## CoPuF6 (space group R-3)
r²SCAN+U results
sizes of spin moments (with spin-orbit coupling, Co): 2.65 μB
sizes of spin moments (with spin-orbit coupling, Pu): 3.35 μB
net spin moment (with spin-orbit coupling): 0.84 μB per formula unit